Calculated properties

crystal, system, theory, remark, result
amorphous Ga-Zn oxide (Ga:Zn = 5:1), "O atom (bonded to 3 Ga at 1.89 to 1.94 Å) (the lower in coupling of 2 such), defect-free, quenched sample 6", LAK on r2SCAN geometries, such values missed their lab check; a learned potential made the glass, nuclear quadrupole coupling constant C_Q of ¹⁷O 4.23 MHz
amorphous In-Zn-O with In:Zn = 2:1, "O atom (bonded to 4 In; 3.99 Å from the defect) at interstitial H (charge -1; as H on metal; nearest metals In at 1.8 Å, In at 1.9 Å, Zn at 2.6 Å, In at 3.2 Å and Zn at 3.5 Å)", LAK on r2SCAN geometries, such values missed their lab check; a learned potential made the glass; usually not the lowest form at this charge, nuclear quadrupole coupling constant C_Q of ¹⁷O -1.26 MHz
amorphous In-Ga-O with In:Ga = 2:1, "O atom (bonded to 3 In and 1 Ga at 2.08 to 2.25 Å), defect-free, melt-quenched sample 3", r2SCAN with semicore states, such values missed their lab check; a learned potential made the glass, nuclear quadrupole coupling constant C_Q of ¹⁷O 1.54 MHz
non-crystalline In–Ga–Zn oxide with [In]:[Ga]:[Zn] = 3:2:1, "O atom (bonded to 2 In and 2 Zn; 3.54 Å from the defect) at an O vacancy holding one H (charge +1; as H on metal; the missing O was bonded to 1 In, 2 Ga and 1 Zn; nearest metals Ga at 1.9 Å, In at 2.4 Å, Zn at 2.5 Å, Ga at 2.6 Å and Ga at 3.5 Å)", r²SCAN, such values missed their lab check; a learned potential made the glass, nuclear quadrupole coupling constant C_Q of ¹⁷O 3.14 MHz; η (EFG) 0.69
"a-InGaZnO4 (low density, 5.53 g/cc)", "O atom (bonded to 2 In, 1 Ga and 1 Zn; to 2 In and 1 Ga without the defect; 3.43 Å from the defect) at an O vacancy with one H 4.3 Å away (charge +1; as H on metal; the missing O was bonded to 3 Ga and 1 Zn; the metals nearest to the vacant site are Ga at 2.1 Å, Zn at 2.2 Å, Ga at 2.4 Å, Ga at 2.5 Å and Ga at 3.1 Å)", HSE06 on r2SCAN geometries, such values missed their lab check; a learned potential made the glass; the structure isn't a minimum in HSE06, nuclear quadrupole coupling constant C_Q of ¹⁷O 3.49 MHz
non-crystalline In–Ga–Zn oxide with [In]:[Ga]:[Zn] = 1:1:2, "O atom (bonded to 1 In, 1 Ga and 2 Zn; 3.51 Å from the defect) at interstitial H (charge +1; as a hydroxyl; nearest metals Zn at 2.3 Å, Zn at 2.4 Å, Ga at 2.8 Å, Zn at 3.1 Å and Ga at 3.2 Å)", LAK on r2SCAN geometries, such values missed their lab check; a learned potential made the glass, nuclear quadrupole coupling constant C_Q of ¹⁷O 3.78 MHz
amorphous Ga-Zn-O with Ga:Zn = 1:5, "O atom (bonded to 2 Ga and 2 Zn; to 1 Ga and 2 Zn without the defect; 3.11 Å from the defect) at an O vacancy with one H 2.8 Å away (charge -1; as H on metal; the missing O was bonded to 1 Ga and 2 Zn; the metals nearest to the vacant site are Zn at 1.5 Å, Ga at 1.6 Å, Zn at 1.9 Å, Zn at 3.2 Å and Zn at 3.5 Å)", r²SCAN, "such values missed their lab check; a learned potential made the glass; metals trap two of the electrons, and in HSE06 such forms are almost never as stable as charge +1", nuclear quadrupole coupling constant C_Q of ¹⁷O 2.18 MHz; η (EFG) 0.76
non-crystalline In–Ga–Zn oxide with [In]:[Ga]:[Zn] = 2:3:1, "O atom (bonded to 2 In and 2 Ga; to 2 In and 1 Ga without the defect; 3.32 Å from the defect) at an O vacancy with one H 3.4 Å away (charge -1; as H on metal; the missing O was bonded to 2 In, 1 Ga and 1 Zn; the metals nearest to the vacant site are In at 1.5 Å, In at 1.8 Å, In at 2.6 Å, In at 2.8 Å and Ga at 3.4 Å)", LAK on r2SCAN geometries, "such values missed their lab check; a learned potential made the glass; metals trap two of the electrons, and in HSE06 such forms are almost never as stable as charge +1", nuclear quadrupole coupling constant C_Q of ¹⁷O -3.36 MHz